Compound, Symmetry, Theory, Remark, Mixing energy relative to Ta₃NbO₁₀ and V₃NbO₁₀ in the Amm2 structure [meV per atom]
Ta2VNbO10, Amm2, RPBE, doubtful: it includes the strain energy of another functional's geometry, 18.93